PBE+D3(BJ) predicts that alpha-bismuth selenide has a softest optical mode frequency at q = 0 (negative if unstable) of 43.20 cm^-1.

DFT-PBE gives MgZn2O3 (Cmc21) (-1% biaxial strain in the (010) plane) (remark: doubtful) a hole effective mass (harmonic mean over directions) of 0.831 m0.

DFT-r2SCAN predicts that KSrCO3F (P-6m2) (uniaxial strain ∥ [0001]: +0.75%) has a static ε_r of 10.4.

rev-vdW-DF2 gives As2Te2S (R3m) a cell volume per atom of 25.4 Å³/atom.

PET-OMAD-S (machine-learned potential) gives ordered In0.75Al0.25As0.75Sb0.25 (Pmm2) a G_H of 25.83 GPa and a modulus of elasticity (Hill average) of 66.69 GPa.

DFT-PBEsol predicts that Mn3PtF8 (P-42m) has a formation energy of -1.67 eV/atom.

DFT (LDA) predicts that cubic SrF2 (Fm-3m) (+1% biaxial strain in the (110) plane) (remark: without LO-TO splitting) has an ω_max(Γ) of 302 cm^-1. When unstrained SrF2 (fluorite, Fm-3m) is measured, the highest zone-centre phonon is 383 cm⁻¹ (300 K).

DFT-PBEsol predicts that InScAl2O6 (P21/c) has a hole effective mass (harmonic mean over directions) of 1.463 m0.

DFT-PBEsol gives NiCu2 (Fm-3m) a formation energy of 0.50 eV/atom.

PET-OMAD-S (machine-learned potential) predicts that Ca2Mg4PBi3 (P3m1) has a single-crystal elastic constant C44 of 29.32 GPa, a Poisson's ratio (Voigt–Reuss–Hill average) of 0.241, an aggregate compressional wave velocity V_P of 3.736 km/s, a transverse elastic wave velocity in the polycrystal of 2.182 km/s and a Debye temperature (elastic) of 239.5 K.

DFT-PBE gives CsPbClI2 (Pmmm) an effective mass of electrons of 0.78 m0.

DFT-PBEsol predicts that Ti3VAl2C2 (P3m1) (biaxially strained by -1% in the (0001) plane) has an electronic density of states near the Fermi level (within about 0.2 eV) of 0.400 states/eV per atom, a strain energy of 2.651 meV/atom and a mean in-plane stress (negative in compression) of -3.402 GPa.

SevenNet-0 (machine-learned potential) gives TaInO2 (P-6m2) a single-crystal elastic constant C44 of 2.38 GPa, a Poisson's ratio (Voigt–Reuss–Hill average) of 0.411, an aggregate compressional wave velocity V_P of 4.025 km/s, a transverse elastic wave velocity in the polycrystal of 1.567 km/s and a Debye temperature (elastic) of 213.9 K.

DFT-PBEsol predicts that ordered Hf0.5Ti0.5VO4 (Pm) (biaxially strained by -1% in the (001) plane) has a cell volume per atom of 16.5 Å³/atom.

DFT-PBEsol gives CoPtSi2 (P21) an electronic density of states near the Fermi level (within about 0.2 eV) of 0.399 states/eV per atom.

DFT-PBEsol gives Hf4CN (I-4m2) (-2.25% biaxial strain in the (001) plane, other dimensions held) a mean nearest-neighbour distance of 2.190 Å, a shortest C nearest-neighbour distance of 2.191 Å and a maximum first-shell C–neighbour separation r_max of 2.225 Å.

vdW-DF2 gives CrO3 (chromium trioxide) (Ama2) (biaxially strained by -3.6% in the (001) plane) a calculated E_g (direct) of 1.879 eV. In the lab, unstrained CrO3 (Ama2) shows a band gap of 2.0 eV.

DFT (LDA) gives Cs4TlNbBr12 (R-3m) (remark: doubtful) an effective mass of electrons of 2.12 m0.

DFT (LDA) gives LaYO3 (lanthanum yttrium oxide) (P-3m1) (under +3.38% shear between [11-20] and [1-100]) a calculated bandgap of 3.55 eV.

MACE-MPA-0 (machine-learned potential) predicts that CdTiO2Te (P4/mmm) has a bulk modulus of 93 GPa.

DFT-PBE gives HfSnS4 (I-4) a calculated E_g (direct) of 1.633 eV.

EAM (force field) gives NiAg (R-3m) (remark: without LO-TO splitting) an ω_max(Γ) of 225 cm^-1.

DFT (LDA) gives Ga3AlAs4 (Cm) (-4.5% biaxial strain in the (010) plane) a strain energy of 44.18 meV/atom and a mean in-plane stress (negative in compression) of -6.801 GPa.

PBE+D3(BJ) predicts that WMo2ReS8 (Pmm2) (+3% uniaxial strain along [100]) has a cell volume per atom of 17.5 Å³/atom.